Simulation summary

Ni2SiAs (P21/m) by PBE → shear modulus 42 GPa, Young's modulus 114 GPa